Computed values

At the PBE+D3(BJ) level, a beta-trisilicon tetranitride(0001) slab (4.4 Å thin film) shows an electron affinity of 4.41 eV. As measured, Si3N4 (amorphous) has an electron affinity of 2 eV.

At the LDA level, a Sc₂InAl₃N₆(101̄0) slab (P31m, #157) (9.8 Å thin film) shows an electron affinity of 2.47 eV.

At the r2SCAN level, the (10-10) surface of wurtzite GaP (P63mc) (10.1 Å film) shows an electron affinity of 3.76 eV. As measured, GaP (F-43m) has an electron affinity of 4 eV (300 K).

At the r2SCAN level, an ordered Ba₀.₅Sr₀.₅O(112̄0) slab (R3̄m, #166) (9.6 Å thin film) shows an electron affinity of 0.96 eV.